We ran DFT (r2SCAN) on Sc3RhGa2AlSn2 [Amm2] and found that its unscreened plasma energy of the conduction electrons is 2.93 eV, its lowest-energy plasmon is 14.93 eV, its αs (opaque sample) is 49 %, its daylight transmission at 10 nm thickness is 22 %, its width of the hyperbolic region is 0.00 eV and its ⟨ε2^inter⟩ (800–2500 nm) is 18.
When Ba7AuBi2O2 [I4/mmm] is calculated with r²SCAN+rVV10, the Ba-5d N(EF) per eV per Ba atom is 0.080, the Au-5d N(EF) per eV per Au atom is 0.008, the Bi-6s N(EF) per eV per Bi atom is 0.00, the Bi-6p N(EF) per eV per Bi atom is 0.009 and the O-2p N(EF) per eV per O atom is 0.001.
We ran DFT (r2SCAN) on Ni5InTe [P4/mmm] and found that its color coordinate L* is 82, its CIELAB a* is 2, its CIELAB b* is 11 and its CIELAB chroma C* is 11.
We ran DFT (r2SCAN) on Y2Cr4Al3C3 [C2/c] and found that its band center ε_2p − EF of occupied C states is -3.79 eV.
When Pd3Ag2S [P4132] is calculated with DFT (r2SCAN), the Pd-4d N(EF) per eV per Pd atom is 0.41, the Ag-4d N(EF) per eV per Ag atom is 0.020 and the S-3p N(EF) per eV per S atom is 0.52.
When LiNpF6 [Fm-3m] is calculated with DFT (r2SCAN), the shortest Li–F distance is 2.02 angstrom and the shortest Np–F distance is 2.07 angstrom.
When V8Ga2P [C2/m] is calculated with DFT (r2SCAN), the worst-axis ρ0λ is 53.2 ×10⁻¹⁶ Ω m².
We ran r²SCAN+U+rVV10 on FeGe2F6 [C2/c] and found that its stiffness coefficient c44 is 21.4 GPa, its stiffness coefficient c55 is 8.4 GPa, its stiffness coefficient c66 is 25.2 GPa, its stiffness coefficient c15 is -11.4 GPa, its stiffness coefficient c25 is -6.5 GPa and its stiffness coefficient c35 is -12.7 GPa.